When NiRuW₂ (100) in I4/mmm (5.7 Å thick layer) is calculated with MS1 (remark: doubtful: it includes the strain energy of another functional's geometry), the surface energy is 3.50 J/m².